DFT results

MFS-type SiO2 at 350 K and 2 bar, 10% CF4 in N2, emptied to 0.02 bar by VASP (rev-vdW-DF2) -> gravimetric working capacity 0.176 mmol/g